Calculated properties

Q: What does PBE0+SOC give for Al4GeHfO10 (space group Amm2)?
A: The theoretical bandgap energy is 6.61 eV.